DFT results

| Crystal | Symmetry | System | Method | Remark | Result |
|---|---|---|---|---|---|
| non-crystalline In-Ga oxide of metal composition In:Ga = 1:2 | - | Ga atom (bonded to 5 O; 2.70 Å from the defect) at interstitial H (charge +1; as a hydroxyl; nearest metals Ga at 2.2 Å, Ga at 2.4 Å, Ga at 2.7 Å, Ga at 2.7 Å and Ga at 2.8 Å) | r²SCAN | such values missed their lab check; a learned potential made the glass; includes a lasting rearrangement of the glass | quadrupole coupling C_Q of ⁷¹Ga 28.7 MHz; field-gradient asymmetry η 0.84 |
| the gas-phase silylation MnCp2 + SiH4 → Mn(SiH3)Cp + CpH | - | - | ωB97M-V//ωB97X-D3(BJ) | not checked against measurements; a ground state's spin is unsure | reaction enthalpy at 298 K 101.4 kJ/mol; Gibbs energy of reaction at 100 °C and 1 bar 88.2 kJ/mol; Gibbs energy of reaction at 200 °C and 1 bar 84.3 kJ/mol; Gibbs energy of reaction at 300 °C and 1 bar 80.5 kJ/mol; Gibbs energy of reaction at 400 °C and 1 bar 76.7 kJ/mol |
| sinoite (Si2N2O) | - | defect pair of a boron-on-silicon substitution and a boron-on-silicon substitution, charge -1, spin 1/2, about C1 symmetry, nucleus: B with 1 O at 1.47 Å and 3 N at 1.55 to 1.69 Å, part of the defect, 1.69 Å from the atom with the most spin | HSE | in a test radical the isotropic part was over 25% off the all-electron value | isotropic ¹¹B hyperfine coupling a -16.4 MHz; axial ¹¹B hyperfine coupling b (A∥ = a + 2b) 2.03 MHz |
| rock-salt PbS | - | rhenium-on-lead substitution | HSE | this charge state isn't settled | distance from the Re atom to its nearest neighbour, S (charge +2) 2.44 Å; displacement of the Re atom from the lattice site (charge +2) 0.01 Å |
| non-crystalline TeO2 | - | reaction Te-O + HF → Te-F + H-O of one molecule with one Te-O bond, at one 1.84 Å bond picked for a low transition state and for a low product, with the attacked Te bonded to 3 O, and the leaving O to 1 Te, in the product | r²SCAN+rVV10 | a learned potential made the glass; the molecule splits at another bond first; the attacked bond doesn't fully break | Bader charge of the attacked Te 2.47 e; Bader charge of the leaving O -1.22 e; Bader charge of the molecule's F -0.74 e; Bader charge of the transferred H 0.60 e |
| polar orthorhombic (Pca21) ZrO2 with Ga on 6.25% of the cation sites and compensating vacancies on 1.56% of the O sites | - | (111) film at -1% biaxial strain, one quasi-random Zr30Ga2O63 cell, lowest unconstrained path found for polarization reversal in 32 formula units | HSE06 on r²SCAN+rVV10 geometries | the polar phase is strongly distorted | computed band gap (at the transition state) 5.11 eV |
| BaF2 | Fm-3m | (100) slab, CaF2-type, 15.5 Å thick slab, stepped surface, surface cell 4.38 Å × 8.76 Å | r²SCAN | may be a surface state | depth of the highest filled level below the vacuum level 7.75 eV |
| fragmentation of surface-bound Ta(CH3O)4 into Ta(CH3O)3 and CH3O adsorbates on Al-terminated Al3Ta(110) after preadsorption of 10.8 × 10¹⁴ O atoms/cm² | - | lateral cell area: 1.4 nm² | optB88-vdW//rev-vdW-DF2 | the same calculation in rev-vdW-DF2 missed its lab check on clean surfaces' barriers; the layer has a lower arrangement that the search missed; the barrier may be too high, as the path starts above the reactants' lowest state; the saddle has no imaginary mode on a rigid slab; the surface itself rearranges; counts from the reactant's rearranged layer; the barrier may be too low, as DFT didn't follow the whole path | energy of the transition state less that on the clean surface, both relative to the gas -0.42 eV |
| rutile SnO2 | P4_2/mnm | tin monovacancy, spin state with total moment 1 μB for defect charge -3 and 0 μB for defect charge -4 | r²SCAN | an unsure charge correction | mass-weighted displacement ΔQ between the charge states (-3/-4) 2.70 amu^½ Å; largest displacement of an atom between the charge states (-3/-4) 0.22 Å |
| In-Ga-Zn oxide (amorphous, 1:3:6 metal atomic ratio) | - | Ga atom (bonded to 5 O at 1.90 to 1.98 Å), undefected host, quenched structure no. 6 | HSE06 on r²SCAN geometries | such values missed their lab check; a learned potential made the glass | quadrupole coupling C_Q of ⁷¹Ga 7.5 MHz |
| non-crystalline In-Ga oxide of metal composition In:Ga = 2:1 | - | In atom (bonded to 5 O; to 4 O without the defect; 3.74 Å from the defect) at an O vacancy (charge 0; the missing O was bonded to 4 In; nearest metals In at 1.7 Å, In at 1.9 Å, In at 2.3 Å, In at 2.4 Å and Ga at 3.5 Å) | r²SCAN | such values missed their lab check, which had only other elements; a learned potential made the glass; it may ionize in a larger cell | quadrupole coupling C_Q of ¹¹⁵In 165 MHz; field-gradient asymmetry η 0.57 |
| amorphous Ga-Zn oxide (Ga:Zn = 1:2) | - | Zn atom (bonded to 4 O; to 5 O without the defect; 3.89 Å from the defect) at an O vacancy (charge +2; the missing O was bonded to 1 Ga and 3 Zn; nearest metals Ga at 2.1 Å, Zn at 2.3 Å, Zn at 2.4 Å, Zn at 2.5 Å and Zn at 3.2 Å) | r²SCAN | such values missed their lab check; a learned potential made the glass | quadrupole coupling C_Q of ⁶⁷Zn -21.0 MHz; field-gradient asymmetry η 0.42 |
| near-interface Si dangling bond with three C back-bonds at SiO2/4H-SiC(1-100) | - | 0.2 Å into the 4H-SiC from interface 1, total charge 0, reaction: Si• + HF → Si-F + H | HISS | one path at one site in one model; the released atom ends up bonded, not free; the products have a lower arrangement; not checked against measurements | energy of the final state relative to the neutral dangling bond alone and HF in the gas -0.18 eV |
| elementary step SiBr(CH3)2* + * → Si(CH3)2* + Br* on W(110) | - | - | optB88-vdW//rev-vdW-DF2 | the same calculation in rev-vdW-DF2 missed its lab check | activation barrier from the adsorbed reactant 0.07 eV |
| a shorted capacitor of wurtzite Al0.67Sc0.33N (0001) between Ti-ended TiN(111) electrodes | - | 8 cation planes thick, ordered alloy with zigzag chains of the rarer cation, rock-salt TiN strained to fit the film, abrupt single-domain model, with Pt in place of the metal of the electrode's first plane at its top interface, polarized away from the top interface, at the interface that the polarization points toward | r²SCAN+rVV10 | not checked against measurements; the electrode is strained by up to 5.6%; an electrode reconstructed | areal density of contacts from the film's Sc to the electrode's Ti 25.3 per nm²; shortest length of contacts from the film's Sc to the electrode's Ti 2.79 Å; mean length of contacts from the film's Sc to the electrode's Ti 3.69 Å; areal density of contacts from the film's Al to the electrode's Ti 21.7 per nm²; shortest length of contacts from the film's Al to the electrode's Ti 2.99 Å; mean length of contacts from the film's Al to the electrode's Ti 3.01 Å |
| α-Al2O3(0001) slab with a fluorinated surface holding 15.3 F per nm² | - | ligand transfer F* + In(CH3)3 → CH3* + InF(CH3)2, which hands CH3 to a top Al atom (originally bonded to 3 O and 3 F), A = 1.37 nm² per surface cell | transition-state theory on HSE06-D3(BJ)//r²SCAN+rVV10 | r2SCAN+rVV10 missed its lab check on barriers; the products lie above the transition state | log10 of the rate constant of crossing the barrier in s⁻¹ (from the adsorbed state, 150 °C) -5.1; log10 of the rate constant of crossing the barrier in s⁻¹ (from the adsorbed state, 250 °C) -1.8; log10 of the rate constant of crossing the barrier in s⁻¹ (from the adsorbed state, 350 °C) 0.5 |
| Al(CH3)3 adsorbed on Al-terminated RuAl(100) precovered with 5.6 Cl per nm² | - | lateral cell area: 1.07 nm² | RPBE//rev-vdW-DF2 | the same calculation in rev-vdW-DF2 missed its lab check on clean surfaces; the search may have missed a lower arrangement of the layer | adsorption energy (negative if bound) -0.07 eV; change in adsorption energy from the clean surface (positive if weaker) 0.48 eV |
| reaction Ru(CH2CHCHCH2)(PhEt)* → Ru(CH2CHCHCH2)* + PhEt* on Ru(10-15) precovered with 5.9 NH per nm² | - | 1.69 nm² cell, PhEt: ethylbenzene | harmonic transition-state theory on r²SCAN+rVV10//rev-vdW-DF2 | the same calculation in rev-vdW-DF2 missed its lab check on clean surfaces' barriers; the layer rearranges into a higher form than its reference, and a lower one may exist; the barrier may be far too high, as the path may not begin at the reactant's lowest pose; the search may have missed a lower arrangement of the layer; may be too fast, as any rise to the separated fragments isn't counted | log10 of the forward rate constant in s⁻¹ (200 °C) 1.9; log10 of the forward rate constant in s⁻¹ (300 °C) 3.8; log10 of the forward rate constant in s⁻¹ (400 °C) 5.2 |
| MoSi2 | I4/mmm | boron interstitial migration, highest-energy transition state of 3D migration, B with 4 Si and 2 Mo neighbors, host Si off-site | r²SCAN | - | shortest B-Si distance 1.96 Å; shortest B-Mo distance 2.19 Å; distance of B from the nearest ideal Si site (a vacated one) 0.59 Å; length of B's hop 2.41 Å |
| silicon vacancy (V_Si) in the vicinity of the Si(001)-Al2O3 interface | - | 3.0 Å into the Si from interface 2, the lower (001) face of Si against Al2O3, at a site bonded to 4 Si | HISS | one site in one model; includes a wider rearrangement of the stack; not converged with the cell's size; the same calculation in HSE06 missed its lab check | effective correlation energy U (charge -2) 0.46 eV |
| 4H-SiC | - | defect pair of an aluminum-on-silicon substitution and a germanium-on-silicon substitution, h-site Si next to h-site Si, N↑ − N↓ equivalent to 1 μB with defect charge 0 and 0 μB with defect charge -1 | DD-r²SCAN | the pair isn't bound at some charges; such values missed their lab check | emission width at 0 K (electron capture at charge 0) 0.34 eV |
| ordered Ga0.125Al0.875N | Cm | calcium-on-aluminum substitution, chemically ordered alloy, 2a site, 4 N neighbors, mean bond length 1.90 Å, elemental reservoirs | HSE | a lower state may be missing; not checked against measurements | formation energy with Fermi level in mid gap 3.21 eV; most stable charge with Fermi level in mid gap -1 e; formation energy with Fermi level at valence band top (charge +1) 4.48 eV; formation energy with Fermi level at valence band top (charge 0) 4.88 eV; formation energy with Fermi level at valence band top (charge -1) 5.83 eV |
| bare Ti(0001) | - | Cl atom (bonded to 3 Ti of the surface) of the adsorbed product of the step WCl5 → WCl4* + Cl*, coverage 0.84 per nm² | PBEsol ΔSCF on r²SCAN+rVV10 geometries | its lab check passed, but had no case like this; the product may have lower forms | core-level Cl 2p3/2 binding energy (from the Fermi level, calibrated to one measured line) 199.67 eV |
| Si-O bond-breaking step in wet etching of Sn silicate by aqueous H3PO4 (cluster model SiF3-OSn(OH)3) | - | 3 additional explicit water molecules, 1 M etchant, associative mechanism | ωB97M-V/C-PCM//B3LYP-D4 | this method missed its lab check; includes the metal's uptake of water; the metal may hold too few waters; forms with a further bridge, which can be much lower, were left out | Gibbs energy of the third intermediate relative to the separated reactants (adduct, 25 °C) -49.8 kJ/mol; Gibbs energy of the fourth intermediate relative to the separated reactants (adduct, 25 °C) -40.6 kJ/mol; Gibbs energy of the fifth transition state relative to the separated reactants (Si-O breaks, 25 °C) -1.7 kJ/mol; Gibbs energy of the product complex relative to the separated reactants (25 °C) -28.5 kJ/mol |